Formula, System, Method, Remark, Aluminum-27 A-tensor principal value closest to zero [MHz], Intermediate-magnitude principal component of A(²⁷Al) [MHz], Largest-magnitude principal component of A(²⁷Al) [MHz]
alpha-aluminium oxide, "(v_O–Hf_Al) defect complex, charge 0, spin 1/2, about C1 symmetry, nucleus: Al with 5 O at 1.88 to 2.02 Å, 2.91 Å from the atom with the most spin", hybrid DFT (HSE06), the isotropic part lacks core polarization, 164, 166, 195
aluminium nitride, "Ta_Al defect, charge -1, spin 3/2, about Cs symmetry, nucleus: Al with 4 N at 1.85 to 1.91 Å, 3.34 Å from the atom with the most spin", hybrid DFT (HSE06), sensitive to the k-mesh; the isotropic part lacks core polarization, 10.3, 10.5, 12.4